Calculated properties

| Compound | System | Method | Remark | Result |
|---|---|---|---|---|
| one Mo atom on suspended single-layer 1H-MoSe$_{2}$ with two adjacent Se2 double vacancies, each an empty column | at the saddle point for penetration through the sheet | r2SCAN+rVV10 | - | distance from the sheet's mid-plane 1.33 Å; Hirshfeld moment on Mo 0.63 μ_B |
| surface reaction Al(CH$_{3}$)$_{2}$Cl(ads) → Al(CH$_{3}$)$_{2}$(ads) + Cl(ads) on Al/Ni-terminated NiAl(110) initially covered with CO at 8.5 per nm² | cell cross-section 0.94 nm^2 | harmonic transition-state theory on rev-vdW-DF2 | this method missed its lab check on clean surfaces' barriers; the saddle has no imaginary mode on a rigid slab; any barrier to entering the layer is left out; may be too fast, as any rise to the separated fragments isn't counted | log10(s$_{r}$) at 300 °C, with s$_{r}$ the reactive sticking coefficient without blocking by the layer -4.2 |
| an extra Al atom in amorphous HfAl2O5 | Fermi level at mid-gap | DD-PBE0 on r2SCAN geometries | not checked against measurements; a learned potential made the glass | charge state with the lowest formation energy 3 e |
| bare NiSi (010) substrate (Pnma axes, b < a, c) | O atom (bonded to C, and to Si of the surface) of intact adsorbed Cr(CO)6, adsorbed at a surface density of 0.89 × 10¹⁴ per cm² | PBEsol ΔSCF on r2SCAN+rVV10 geometries | not checked against measurements; the thin slab distorts; the surface is metastable, as it has a lower form; at best metastable, as a reacted form is lower | O 1s binding energy shift relative to O bonded to C in gas-phase Cr(CO)$_{6}$ (work function of the adsorbate-free surface added) -3.71 eV |
| gaseous IrH | name: iridium monohydride | binary-encounter-Bethe (BEB) theory on G0W0 levels//ωB97X-D3(BJ) | not checked against measurements | electron-impact total ionization cross section (TICS) at 70 eV 8.64 Å²; electron-impact total ionization cross section (TICS) at 100 eV 8.21 Å²; electron-impact total ionization cross section (TICS) at 200 eV 6.41 Å²; electron-impact total ionization cross section (TICS) at 500 eV 3.75 Å²; electron-impact total ionization cross section (TICS) at 1000 eV 2.27 Å² |
| bare CoSi2(111), ending in a Si-Co-Si trilayer | surface Co atom (bonded to 7 Si, and to Si of the adsorbate; 0.5 Å below the adsorbate-free surface's top heavy atom) beside intact adsorbed SiH3, coverage 0.91 per nm² | r2SCAN on r2SCAN+rVV10 geometries | - | Bader effective charge of cobalt in the ground state -1.20 e; Bader charge on Co in the core-hole state, including the charge of the hole -0.87 e |
| MgO(111) bearing 13.1 bridging OH per nm² | band of the bend of OH bonded to three Mg (the 2nd highest in wavenumber of 4 such; one mode per cell) at the reacting site after the step O-H* + Hf(NMe2)4 → O-Hf(NMe2)3* + HNMe2, supercell cross-section 0.9 nm² | rev-vdW-DF2 | not checked against measurements; the product may have lower forms | infrared band strength per cell for out-of-plane polarisation 0.0 km/mol |
| single Co adatom on the Mo(110) surface whose outermost layer is one-quarter Ag | - | RPBE | the same calculation in r2SCAN+rVV10 missed its lab check on metal adatoms; functionals disagree on its spin; the added element's arrangement is assumed | adsorption energy relative to the free atom (negative = bound) -3.949 eV |